Calculated properties

At the r2SCAN+rVV10 level, In4Sb3As in P-43m, cubic shows a D_calc of 5.66 g/cm3, an energy relative to the most stable decomposition products of 15 meV/atom, an E_coh per atom of 2.98 eV per atom and a density of states at the Fermi level of 0.00 per eV per atom.
According to r²SCAN, CoGaAl intermetallic in P4mm, tetragonal has an atomic volume of 13.3 Å³/atom.